Calculations on Zn_{Si} in orthorhombic Si2ON2 (disilicon dinitride oxide) (Cmc21, orthorhombic) with HSE06 (remark: a charge may not be stable; the host's gap may be too narrow) yield an E(2+/1+) - E_VBM of 0.27 eV, an E_CBM - E(2+/1+) of 6.33 eV, an E(1+/0) - E_VBM of 0.45 eV and an E_CBM - E(1+/0) of 6.15 eV.
Calculations on Cu_3 on fully CH3-terminated Si(111) (one CH3 on each top Si atom) (lowest-energy isomer identified, without surface reaction) with PBEsol (remark: the same calculation in r2SCAN+rVV10 missed its lab check; an atom lies within the surface; may include a change of the surface itself; includes the cost of raising sunken adatoms to the surface) yield an average adatom–adatom binding energy per atom of the cluster, isolated-adatom reference (positive = attractive) of -0.95 eV and a detachment energy of one atom to an isolated adatom of -0.75 eV.
With HSE06-D3(BJ)//r2SCAN+rVV10, we obtain for the reaction NH2* + aniline → NHPh* + NH3 on AlN(0001) with θ(NH2) = 0.75 and θ(NH3) = 0.25 per top-layer Al atom (simulation cell cross-section 1.00 nm²) (remark: not checked against measurements; the polar slab has an unscreened field) a reaction energy with the products still adsorbed, referenced to the separated reactants of -0.04 eV.
With PBEsol on HSE06 geometries, we obtain for the C_{Si}-V_{Si} associate in β-silicon nitride (charge 0, spin 1, about C1 symmetry, nucleus: Si with 4 N at 1.70 to 1.84 Å, 3.02 Å from the atom with the most spin) (remark: the ground state is unsure) a spin density integrated over the atom's Voronoi cell of 0.002 electrons.
Calculations on Mo(C2H4)I3 on Mo(110) with rev-vdW-DF2 (remark: some starts fell apart, so it may be short-lived) yield a shortest bond between an Mo atom of the adsorbate and an Mo atom of the surface of 2.48 Å, a shortest C–Mo bond length between adsorbate and surface of 2.27 Å, a shortest H–Mo bond length between adsorbate and surface of 2.03 Å, a shortest I–Mo bond length between adsorbate and surface of 2.83 Å, a Mo–C bond length in the adsorbate of 2.29 Å and an internal C-C bond length of the adsorbate of 1.52 Å.
Calculations on a Zn atom (bonded to 4 O at 1.91 to 2.03 Å) in amorphous InGaZnO4 (cooled at 270 K/ps) (defect-free, quenched sample 7) with LAK on r2SCAN geometries (remark: such values missed their lab check; a learned potential made the glass) yield a nuclear quadrupole coupling constant C_Q of ⁶⁷Zn of 18.5 MHz.
With RPBE//r2SCAN+rVV10, we obtain for the reaction HF(g) → HF(surface, split or whole) on initially adsorbate-free monoclinic HfO2(001) (restructured, HF uptake of 11.4 molecules nm⁻²) (1.05 nm^2 surface supercell) (remark: not checked against measurements; a rebuilt layer, which a real surface needn't reach) an average ΔE of reaction over the coverage range from zero to the present coverage of -1.02 eV and an interval-averaged reaction energy (coverage from 8.5/nm² to the current coverage) of -0.53 eV.
Calculations on cubic Cu (copper) (Fm-3m, cubic) (sheared along [-1-12] on (111), cell otherwise free to relax) with RPBE (remark: not checked against measurements; in r2SCAN an instability sets in before the peak) yield a γ_eng at τ_peak of 28 %.
With r2SCAN on r2SCAN+rVV10 geometries, we obtain for a surface Ru atom (bonded to H, 6 Al and 4 Ru, and to C of the adsorbate; 0.1 Å above the adsorbate-free surface's top heavy atom; one of 2 alike) beside reacted Ru(EtCp)2 (split into C14H17Ru (on Al and Ru) and H (on Ru)) on bare RuAl(110) (coverage 1.00 per nm²) (remark: other products may be lower) a Q_Bader of Ru (ground state) of -1.44 e, a final-state partial charge on Ru from Bader analysis, including the charge of the core hole of -1.32 e and a range of initial-state Ru 3d5/2 core-level shifts among like atoms (max − min) of 0.11 eV.
Calculations on Li on W's site at the top of the slip by 1/2[1-11] on (110) in W (Im-3m) with PBEsol on r2SCAN geometries (remark: not checked against measurements; the reference site may not be converged) yield a ΔE_seg (site adjacent to the fault plane, nearest position, negative = segregation favored) of -0.482 eV.
With CCSD(T) with measured sublimation enthalpies and rev-vdW-DF2's formation energy of the solid, we obtain for the reaction 7 Al(CH3CH(CH2)CH3)3(g) + TiF4(g) → Al3Ti(s) + 4 Al(CH3CH(CH2)CH3)2F(g) + 13 CH3C(CH2)CH3(g) + 13/2 H2(g) a heat of reaction at 298 K (ΔH) of 5.94 eV.
Calculations on gaseous PtCl2 (10 Pa in 100 Pa of N2) with unimolecular rate theory on CCSD(T)//PBE0-D3(BJ) (remark: the same calculation in ωB97M-V missed its lab check on main-group rates; the program warned about an electronic state; spin-orbit coupling is treated only roughly) yield a log10 of the upper limit to the total single-step unimolecular decomposition rate in s⁻¹ at 100 °C of -36.2, a log10 of the upper limit to the total single-step unimolecular decomposition rate in s⁻¹ at 200 °C of -26.3, a log10 of the upper limit to the total single-step unimolecular decomposition rate in s⁻¹ at 300 °C of -19.9 and a log10 of the upper limit to the total single-step unimolecular decomposition rate in s⁻¹ at 400 °C of -15.5.
With harmonic transition-state theory on rev-vdW-DF2, we obtain for the reaction AlH(CH3)Br* → AlH(CH3)* + Br* on Al-terminated Al3Ta(110) (remark: this method missed its lab check on barriers; no saddle was found on the path) a decadic logarithm of the forward rate coefficient in s⁻¹ at 200 °C of 9.5, a decadic logarithm of the forward rate coefficient in s⁻¹ at 300 °C of 10.3, a decadic logarithm of the forward rate coefficient in s⁻¹ at 400 °C of 10.8, a log10 of the reverse reaction rate per site in s⁻¹ at unit coverages and 300 °C of 13.1 and a reactive sticking coefficient at 300 °C (log10) of 0.0.
With r2SCAN, we obtain for a Zn atom (bonded to 4 O; 3.53 Å from the defect) at an O vacancy holding one H (charge +1; as H on metal; the missing O was bonded to 1 Ga and 2 Zn; nearest metals Ga at 1.9 Å, Zn at 2.0 Å, Zn at 2.3 Å, In at 3.0 Å and Ga at 3.4 Å) in non-crystalline In–Ga–Zn oxide with [In]:[Ga]:[Zn] = 5:1:3 (remark: not checked against measurements; a learned potential made the glass; without the cell's charged background, about 0.2 eV higher per unit of positive charge; with the core hole its sign may differ) an initial-state ΔBE(Zn 1s) vs. the Zn mean in the defect-free film of 0.69 eV and a ΔEB(Zn 1s, initial state) with respect to the same site in the defect-free cell of 0.13 eV.
With ωB97M-V//r2SCAN+rVV10, we obtain for the reaction RuCpEt(CO)2 → Ru(C5H5)Et(CO)* + CO (RuCpEt(CO)2 = dicarbonyl(cyclopentadienyl)(ethyl)ruthenium) on a-Ta2O5 with an OH site density of 4.7 sites/nm² (simulation cell cross-section 1.27 nm²) (remark: not checked against measurements; one patch of a glass that a learned potential made; the slab has a lower form) a reaction energy with the products still adsorbed, referenced to the separated reactants of 0.37 eV, an E(separated products) − E(separated reactants) of 0.58 eV and a product desorption energy of 0.22 eV.
With ωB97M-V//ωB97X-D3(BJ), we obtain for the silyl-transfer reaction MoF6 + SiH4 → Mo(SiH3)F5 + HF in the gas phase (remark: not checked against measurements) a ΔHr(T = 298 K) of 70.3 kJ mol⁻¹, a Gibbs free energy of reaction at 100 °C and 1 bar of 60.9 kJ mol⁻¹, a Gibbs free energy of reaction at 200 °C and 1 bar of 58.3 kJ mol⁻¹, a Gibbs free energy of reaction at 300 °C and 1 bar of 55.5 kJ mol⁻¹ and a Gibbs free energy of reaction at 400 °C and 1 bar of 52.6 kJ mol⁻¹.
With r2SCAN+rVV10, we obtain for PhSH adsorbed on bare TiN(100) (non-dissociative adsorption, θ = 0.86 nm⁻²) a total Bader charge summed over the adsorbate atoms, net of nuclear charge of -0.10 e and a ΔΦ_ads of -0.26 eV.
Calculations on an In atom (with a share of the trapped electrons; neighbours O at 2.12, 2.17, 2.17, 2.33 and 2.47 Å; nearest metal In at 3.16 Å; 2.07 Å from the defect) at an O vacancy (charge 0; the missing O was bonded to 3 In and 1 Zn; nearest metals In at 1.7 Å, In at 2.1 Å, Zn at 2.3 Å, In at 2.4 Å and Zn at 3.3 Å) in amorphous In-Ga-Zn oxide (In:Ga:Zn = 4:1:1) with HSE06 ΔSCF on r2SCAN geometries (remark: not checked against measurements; a learned potential made the glass; it may ionize in a larger cell) yield a ΔEB(In 3d) with respect to the pristine-film In average of -0.10 eV.
Calculations on C2H2* → CHC* + H* on the Si-terminated NbSi2(10-12) surface with r2SCAN+rVV10//rev-vdW-DF2 (remark: the same calculation in rev-vdW-DF2 missed its lab check) yield an Ea from the adsorbed reactant of 1.09 eV and a transition-state energy relative to the gas-phase reactant of -1.87 eV.
With HSE06, we obtain for Y_{Sn} in cassiterite (tin dioxide) (most stable configuration of each charge state) (remark: the supercell may bias an open shell's anisotropy; not checked against measurements) a sensitivity of the defect formation energy to biaxial tensile strain in the (001) plane, charge state +1, electron chemical potential at the VBM of -147 meV/% and a formation energy strain slope, uniaxial tension ∥ [100], q = +1, EF − E_VBM = 0 of -31 meV/%.
Calculations on CHCHO* → HCO* + CH* on Rh(111) with harmonic transition-state theory on rev-vdW-DF2 (remark: this method missed its lab check on barriers) yield a decadic logarithm of the forward rate coefficient in s⁻¹ at 200 °C of 7.4, a decadic logarithm of the forward rate coefficient in s⁻¹ at 300 °C of 8.3, a decadic logarithm of the forward rate coefficient in s⁻¹ at 400 °C of 9.0 and a log10 of the reverse reaction rate per site in s⁻¹ at unit coverages and 300 °C of 4.7.
Calculations on the gas-phase dissociative electron attachment e⁻ + Si(OMe)(OEt) → Si(OMe)⁻ + OEt with PBE0-D3(BJ)//ωB97X-D3(BJ) (remark: not checked against measurements; a structure keeps a stray imaginary mode) yield an Eth (thermochemical, 0 K) of 3.93 eV.
With HSE06, we obtain for Cr_{Ge} in diamond-cubic germanium (most stable configuration of each charge state) an elastic dipole P at charge 0, with Pij = P δij (positive for expansion of the host) of 1.7 eV.
Calculations on gaseous RhCp(C2H4) (name: (cyclopentadienyl)(ethylene)rhodium) with PBE0-D3(BJ)//ωB97X-D3(BJ) yield an electronic energy difference (triplet minus singlet) of 0.32 eV.
Calculations on B_{i} in zinc-blende boron nitride (charge +1, atom: B with 4 N at 1.55 to 1.63 Å, 2.7 Å from the defect) with r2SCAN ΔSCF (remark: such values missed their lab check, which had only other elements) yield an EB(B 1s) − EB(B 1s, perfect crystal) of 0.88 eV, an initial-state contribution to the B 1s core-level shift relative to the perfect crystal of 0.97 eV and a core-hole screening component of the boron 1s XPS chemical shift vs. the defect-free crystal of -0.09 eV.
With transition-state theory on rev-vdW-DF2//r2SCAN+rVV10, we obtain for the etch step *PtF2 + *F → PtF3(g) (the Pt is an adatom, and takes F from the terrace) on Pt(111) with 3.7 F per nm² on its terrace (1.07 nm² cell) (remark: not checked against measurements; its electronic state is in doubt; the products lie above the transition state) a base-10 logarithm of the rate constant over the barrier, in s⁻¹, at 25 °C of 0.3, a base-10 logarithm of the rate constant over the barrier, in s⁻¹, at 250 °C of 5.6 and a base-10 logarithm of the rate constant over the barrier, in s⁻¹, at 600 °C of 8.4.
With r2SCAN + transition-state theory with a kT/h prefactor, we obtain for an O dangling bond (backed by one Si) near the interface of SiO2 on the polar faces of 4H-SiC (3.3 Å into the amorphous SiO2 from interface 1, the Si face, (0001), of 4H-SiC against SiO2, total charge 0, reaction: O-H → bare O + H on a nearby anion) (remark: one path at one site in one model; not checked against measurements) a lg(kf/s⁻¹), ZPE-corrected, at 125 °C of -19.2 and a lg(kf/s⁻¹), ZPE-corrected, at 400 °C of -5.9.
With r2SCAN-D4//ωB97X-D3(BJ), we obtain for the electron-impact fragmentation of CCl2BrI gas into the cation CClBrI⁺ and the atomic anion Cl⁻ (remark: not checked against measurements) an Eth (thermochemical, 0 K) of 6.83 eV.
With rev-vdW-DF2 on r2SCAN+rVV10 geometries, we obtain for one Mo atom on a suspended 1H-MoS2 monolayer having a single upper-face S vacancy, with 6% biaxial tensile strain (remark: the same calculation in r2SCAN+rVV10 missed its lab check) a binding energy at the most stable site, relative to the free atom (positive = bound) of 5.77 eV, a saddle-point energy for passing through, measured from the free-atom limit of -4.63 eV, an energy change from an adatom on the pristine sheet to the most stable site of -3.53 eV and an energy at the top of the pass-through path measured from the adatom state on the pristine monolayer of -2.38 eV.
Calculations on an O atom (bonded to 3 In at 2.23 to 2.25 Å) in non-crystalline In2O3 (defect-free, melt-quenched sample 4) with HSE06 on r2SCAN geometries (remark: such values missed their lab check; a learned potential made the glass) yield a ¹⁷O C_Q of 3.17 MHz.
Calculations on the gas-phase reaction ZnH(OEt) → ZnH(OH) + C2H4 with PBE0-D3(BJ) (remark: not checked against measurements) yield an enthalpy of activation at 298 K (one step) of 247.2 kJ mol⁻¹ and a STS − S_reactants at 298 K and 1 bar, single step of 2 J/(mol K).
With r2SCAN+rVV10, we obtain for a full inhibitor layer of pyridine (bound by pyridine → pyridine*) on wurtzite CoO(0001) with 5.7 bridging OH per nm² (a model of cobalt's native oxide) (1.40 nm² cell, 2.8 molecules per nm²) (remark: this method missed its lab check on layers' densities and losses; the layer with a gap isn't in its best packing; this layer may not form) a reaction energy of re-inserting the least stable molecule into the layer of -1.78 eV.